{"compound": "tetragonal HfTi₂N₃", "space_group": "I4/mmm, tetragonal", "system": "(100) plane strained biaxially by +2.4%, remaining dimensions unchanged", "method": "TPSS", "near-Fermi-level density of states (DOS, window half-width ≈ 0.2 eV) [states/eV per atom]": 0.381}
{"compound": "rhombohedral LiNbSe₃", "space_group": "R3̄c, rhombohedral", "system": "pressurized to 1 GPa", "method": "DFT (r2SCAN)", "near-Fermi-level density of states (DOS, window half-width ≈ 0.2 eV) [states/eV per atom]": 0.128}
{"compound": "fluorite-type NiSi₂", "method": "vdW-DF-cx", "near-Fermi-level density of states (DOS, window half-width ≈ 0.2 eV) [states/eV per atom]": 0.297, "mean magnitude of the group velocity on the Fermi surface [10⁵ m/s]": 6.965}
{"compound": "tetragonal GaInN₂", "space_group": "P4/mmm, tetragonal", "system": "lattice parameters set to GaScN₂ values", "method": "DFT-PBE", "remark": "doubtful", "near-Fermi-level density of states (DOS, window half-width ≈ 0.2 eV) [states/eV per atom]": 0.086}
{"compound": "orthorhombic Cr₂SeTe", "space_group": "Pmn2₁, orthorhombic", "method": "DFT-PBEsol", "near-Fermi-level density of states (DOS, window half-width ≈ 0.2 eV) [states/eV per atom]": 0.684, "maximum local spin moment [Bohr magnetons]": 3.253}
{"compound": "HfTaNbN3", "space_group": "I4mm", "system": "on the lattice of HfTaNbC3", "method": "DFT-PBE", "near-Fermi-level density of states (DOS, window half-width ≈ 0.2 eV) [states/eV per atom]": 0.363}
{"compound": "rhombohedral W₄Mo", "space_group": "R3̄m, rhombohedral", "method": "DFT-PBEsol", "near-Fermi-level density of states (DOS, window half-width ≈ 0.2 eV) [states/eV per atom]": 0.459}
{"compound": "cubic SiSn", "space_group": "Pm3̄m, cubic", "method": "DFT-PBEsol", "near-Fermi-level density of states (DOS, window half-width ≈ 0.2 eV) [states/eV per atom]": 0.522, "mean magnitude of the group velocity on the Fermi surface [10⁵ m/s]": 14.76, "ΔE relative to R3̄m [meV per atom]": 146.3}